Computed values

## YZrCo2 (P4/mmm)
r²SCAN-L results
remark: doubtful
mean Fermi speed: 4.953 10⁵ m/s

## Ba2SrPd (Immm)
rev-vdW-DF2 results
remark: doubtful
mean Fermi speed: 3.061 10⁵ m/s

## Ba2PtCu (R3m)
DFT (r2SCAN) results
remark: doubtful
mean Fermi speed: 3.431 10⁵ m/s

## V2MoFe (Fm-3m)
DFT-PBEsol results
remark: doubtful
mean Fermi speed: 2.345 10⁵ m/s